First-principles data

Sr4AlGa3Si4H4 (P3m1) by DFT-PBEsol → lowest zone-centre optic mode frequency (negative when imaginary) 92.39 1/cm
TiCrAlC (P3m1, trigonal), -1.5% uniaxial strain parallel to [0001] by DFT-PBEsol → average volume per atom 12.0 Å³ per atom
GaAlN2 (P4/mmm, tetragonal), biaxially strained by +1.6% in the (001) plane by DFT-PBEsol → strain along the (001) plane normal -1.343 %
MnBi2S4 (R-3m, rhombohedral) by MACE-MPA-0 (machine-learned potential) (remark: doubtful: it includes the strain energy of another functional's geometry) → heat of formation -0.39 eV/atom
Al2Rh (P4/mmm, tetragonal), constrained to the Al2Cu lattice by DFT-r2SCAN → near-Fermi-level density of states (DOS, window half-width ≈ 0.2 eV) 0.379 states/eV per atom, mean Fermi velocity ⟨v_F⟩ 7.870 10⁵ m/s
PtSeTe, two-dimensional crystal, strained +0.5% along both in-plane axes by PBE+SOC (remark: doubtful) → work function φ 4.91 eV
KAlTe2 (P3m1) by SevenNet-0 (machine-learned potential) → average volume per atom 39.7 Å³ per atom
W2MoVS8 (Pmm2, orthorhombic) by DFT (LDA) → heat of formation -1.15 eV/atom